DFT results

We ran r2SCAN on Zr6MnSb2 (P-62m) and found that its sizes of spin moments (with spin-orbit coupling, Mn) is 2.95 μB. When Ba2SrReO6 (R-3) is calculated with r2SCAN, the magnetisation is 0.074 T. We ran r2SCAN+rVV10 on La2BaS4 (I-42d) and found that its mean Bader charge (Ba) is 1.42 e, its mean Bader charge (La) is 1.91 e and its mean Bader charge (S) is -1.31 e. When RhCoV2 (P4/mmm) is calculated with r2SCAN, the formation energy is -0.22 eV/atom. We ran r2SCAN on SnY2Ge2 (P4/mbm) and found that its states at the Fermi level is 0.38 per eV per atom. We ran r2SCAN on Al4PtRhY2 (Amm2) and found that its nearest neighbours (Rh–Al) is 2.53 Å, its nearest neighbours (Pt–Al) is 2.55 Å, its nearest neighbours (Y–Rh) is 2.85 Å and its nearest neighbours (Y–Pt) is 2.89 Å. When SeF (P1) is calculated with HSE06, the calculated least direct gap is 2.45 eV, the calculated band gap with spin-orbit coupling is 2.33 eV and the calculated least direct gap with spin-orbit coupling is 2.38 eV. We ran r2SCAN+rVV10 on N3H10PO2S (P-1) and found that its nearest neighbours (N–H) is 1.02 Å, its nearest neighbours (P–O) is 1.53 Å and its nearest neighbours (P–S) is 2.03 Å. We ran r2SCAN on PbCsF5 (Imma) and found that its electron density of states mass is 0.96 m_e, its effective density of conduction states at 300 K is 2.3e+19 per cm³, its distance to the next conduction band is 1.41 eV, its hole mass is 7.9 m_e, its hole density of states mass is 12 m_e and its effective density of valence states at 300 K is 1.1e+21 per cm³. We ran r2SCAN on LaCaBa2 (P4mm) and found that its absorption of a small sphere in water (400 to 700 nm) is 42 μm²/μm³ and its absorption of a small sphere in water (700 to 1350 nm) is 7.7 μm²/μm³. We ran r2SCAN on PbAgHo (P63mc) and found that its plasma frequency is 1.98 eV, its rms Fermi velocity is 5.44 ×10⁵ m/s, its resistivity times mean free path is 74.7 ×10⁻¹⁶ Ω m², its lowest plasma frequency is 1.39 eV, its highest plasma frequency is 2.22 eV and its resistivity times mean free path along best axis is 61.7 ×10⁻¹⁶ Ω m². We ran r2SCAN+rVV10 on Cs2S5 (P212121) and found that its formation energy is -0.78 eV/atom.